First-principles data

| compound | case | method | remark | log10(θ) at adsorption-desorption equilibrium for the intact molecule, 250 °C, reactions ignored |
|---|---|---|---|---|
| amorphous SiO2 with 4.1 OH/nm² | tetrakis(tert-butoxo)hafnium adsorbed on a full inhibitor layer of (dimethylamino)trimethylsilane (bound by SiMe3(NMe2) + H* → SiC3H9* + C2H7N; 2.8 per nm²), less one molecule per cell,, supercell area 1.45 nm², p_gas = 10 Pa | transition-state theory on r2SCAN+rVV10 | not checked against measurements; one patch of a glass that a learned potential made; the slab has a lower form; with estimated vibrations | -8.7 |
| bare Ru(0001) slab | HfCl4 adsorbed on a full inhibitor layer of C6H6 (bound by C6H6 → C6H6*; 2.5 per nm²), supercell area 1.57 nm², p_gas = 10 Pa | transition-state theory on optB88-vdW//r2SCAN+rVV10 | not checked against measurements; with estimated vibrations | -7.7 |